Cl6K2LaRb (R3) by rSCAN -> calculated Eg^dir 5.294 eV